Calculated properties

| Compound | Space group | System | Theory | Remark | Substitutional energy [eV] |
|---|---|---|---|---|---|
| Ag2GeS3 | Cmc21 | Se substituting for S (next to 1 Ge), 1 in 24 | rMS-RPBEl | doubtful: it includes the strain energy of another functional's geometry | 0.07 |
| tetragonal Ag2CuPS4 | No. 82 | Ge_P center, 1/4 substitution | LDA | doubtful: it includes the strain energy of another functional's geometry | 0.05 |
| monoclinic Mg3YRhNi7 | No. 8 | Cd_Mg center (next to 1 Mg, 9 Ni, 3 Rh and 3 Y), 1/9 substitution | PBEsol | - | 0.45 |
| Ni5AuCu2In4 | P3m1 | Ag substituting for Cu (next to 3 Au, 5 In and 6 Ni), 1 in 6 | AM05 | doubtful: it includes the strain energy of another functional's geometry | 0.17 |
| isoferroplatinum (FePt3) | - | Zr_Fe center, 1/8 substitution | HSE06 | not the ground state; doubtful: it includes the strain energy of another functional's geometry | -3.00 |
| trigonal V2CrS4Se2 | No. 156 | Br_Se center (site 2 of 2), 1/8 substitution | PET-OMat-S (machine-learned potential) | doubtful: it includes the strain energy of another functional's geometry | 0.77 |
| cubic potassium tantalum oxide | No. 221 | Li_Ta center, 1/8 substitution | r2SCAN | - | 13.72 |
| Bi2InS4I | C2/m | Sb substituting for S (next to 1 Bi and 2 In), 1 in 24 | SevenNet-l3i5 (machine-learned potential) | - | 1.63 |
| tetragonal SrMg4La5 | No. 123 | Y_La center (8-fold site), 1/20 substitution | HSE06 | - | 0.06 |
| Ag2Cr2O7 | P-1 | Pb substituting for Ag (5-fold site), 1 in 8 | r2SCAN+rVV10 | - | -1.77 |
| ε-tricobalt nitride | - | Ge_Co center, 1/18 substitution | SOGGA | doubtful: it includes the strain energy of another functional's geometry | 1.19 |
| Pt4S2Se3Te3 | - | Bi_Te center (site 1 of 3) in a sheet, 1/6 substitution | rev-vdW-DF2 | - | 0.14 |
| monoclinic Ir3PtGe4 | No. 6 | As_Ge center (next to 4 Ir and 2 Pt), 1/16 substitution | PBEsol | - | 0.16 |
| SrSnS2 | Pmc21 | Br substituting for S (next to 4 Sn and 2 Sr), 1 in 16 | rMS-RPBEl | doubtful: it includes the strain energy of another functional's geometry | 0.55 |
| Al6PAsSb4 | P1 | Pb substituting for Al (site 6 of 6), 1 in 24 | PBEsol | doubtful | 1.48 |
| stannite-type copper cadmium tin selenide | - | As_Se center, 1/16 substitution | optPBE-vdW | doubtful: it includes the strain energy of another functional's geometry | 0.96 |
| monoclinic Mg3SSe2 | No. 9 | Cl_S center, 1/6 substitution | r2SCAN | doubtful | 1.80 |
| monoclinic TiMo3S7Se | No. 6 | Cl_S center (site 6 of 7), 1/28 substitution | vdW-DF2 | doubtful: it includes the strain energy of another functional's geometry | -0.89 |
| tetragonal La3Al2O7 | No. 139 | In_Al center, 1/8 substitution | r2SCAN | - | 5.24 |
| orthorhombic Sr2MnPt7P3 | No. 22 | S_P center (4-fold site), 1/6 substitution | PBEsol | - | -0.01 |
| hexagonal dinickel germanide | No. 189 | Al_Ge center (site 1 of 2), 1/9 substitution | SCAN+rVV10 | doubtful: it includes the strain energy of another functional's geometry | -0.22 |
| tetragonal CuCd6InO8 | No. 111 | Ga_Cd center (site 3 of 3), 1/12 substitution | PBEsol | - | -2.18 |
| rhombohedral In2Ga3AlN6 | No. 146 | C_N center (site 4 of 4), 1/12 substitution | TM | doubtful: it includes the strain energy of another functional's geometry | 3.26 |
| monoclinic La3GeSe2 | No. 12 | Si_Ge center, 1/5 substitution | AM05 | doubtful: it includes the strain energy of another functional's geometry | 0.40 |
| tetragonal PbTe3 | No. 129 | Se_Te center (next to 6 Te), 1/24 substitution | HSE06 | doubtful: it includes the strain energy of another functional's geometry | 0.05 |
| orthorhombic Sc5As2Se2 | No. 64 | Lu_Sc center (next to 4 As and 2 Se), 1/20 substitution | HSE06 | - | 0.49 |
| trigonal TiV3In2C2 | No. 156 | Zr_Ti center, 1/4 substitution | PET-OMat-S (machine-learned potential) | - | 0.36 |
| tetragonal TiW7 | No. 123 | Hf_Ti center, 1/4 substitution | GAM | doubtful: it includes the strain energy of another functional's geometry | 0.62 |
| monoclinic ordered Mg0.2Hg0.8Te | No. 8 | Ga_Hg center (site 3 of 4), 1/12 substitution | GAM | doubtful: it includes the strain energy of another functional's geometry | -0.37 |
| monoclinic Y3GeTe2 | No. 12 | Cl_Te center (site 1 of 3), 1/12 substitution | LDA | doubtful: it includes the strain energy of another functional's geometry | -0.22 |
| rhombohedral NaRhSe2 | No. 166 | Cr_Rh center, 1/7 substitution | HSE06 | doubtful: it includes the strain energy of another functional's geometry | -0.67 |
| trigonal Hf3Zr3ZnBi2 | No. 157 | Sn_Bi center, 1/12 substitution | BEEF-vdW | doubtful: it includes the strain energy of another functional's geometry | -0.46 |